First-principles data

formula; space group; theory; computed E_g^dir [eV]
Mg2ZnSb2; P3m1; HSE06; 1.29